First-principles data

According to r²SCAN, Hf2Ta2C3 in C2/m has an a of 10.81 angstrom, a b of 3.224 angstrom, a c lattice constant of 5.484 angstrom, a calculated density of 13.50 g/cm^3, a ⟨d_NN⟩ of 2.192 angstrom and a conventional-cell β of 103.7 °.
According to PBEsol, PdFe₅B₂ in Immm, No. 71 has a net magnetization of 1.21 μB/atom.